Q: What does evGW0@r2SCAN give for ordered Ge2ZnO2Br1.5Cl0.5 in P1, #1 (P = 2 GPa)?
A: The computed electronic band gap is 3.49 eV.

Q: What does HSE06+D3(BJ) give for SSe5Sn2Ta in P3m1, #156 (-2.25% (0001) biaxial strain, out-of-plane dimension fixed)?
A: The computed electronic band gap is 0.00 eV.

Q: What does TASK give for infinite-layer GdNiO2?
A: The DOS near E_F (about ±0.2 eV) is 0.113 states/eV per atom, the spin polarization around the Fermi energy is 66.32 % and the largest on-site spin moment is 6.756 Bohr magnetons.

Q: What does r²SCAN give for CdSnZn2O4 in Pmm2?
A: The enthalpy of formation is -1.16 eV/atom.